{"compound": "monoclinic Ga6AlInAs6Sb2", "space_group": "#6", "method": "r²SCAN", "E_f [eV per atom]": -0.38}
{"compound": "Rb2NaMnO4", "space_group": "P21/m", "system": "(010) surface, 14.9 Å film", "method": "GGA-PBEsol", "surface energy [J/m²]": 0.36}
{"compound": "Mg4ZnGa", "space_group": "P4/mmm", "system": "(110) surface, 11.5 Å film", "method": "HSE", "remark": "doubtful: it includes the strain energy of another functional's geometry", "surface energy [J/m²]": 0.71}
{"compound": "CaFeC", "system": "(100)-oriented slab, thickness t ≈ 12 Å (ordered-cell indices), Cd substitution at the outermost Ca sites", "method": "GGA-PBEsol", "electronic density of states near the Fermi level (within about 0.2 eV) [states/eV per atom]": 0.515}